{"compound": "rhombohedral Co3NiGe4", "space_group": "#146", "system": "ε_biax = +0.8% in the (0001) plane", "method": "DFT (LDA)", "volume [Å³/atom]": 12}
{"compound": "monoclinic ordered Hf0.4Zr0.6N", "space_group": "#12", "system": "ε_biax = -2.4% in the (010) plane", "method": "DFT (PBEsol)", "density of electronic states g(E) within roughly 0.2 eV on either side of the Fermi level [states/eV per atom]": 0.306, "E_strained − E_unstrained [meV atom⁻¹]": 23.56, "average in-plane normal stress (+ tensile, − compressive) [GPa]": -13.95}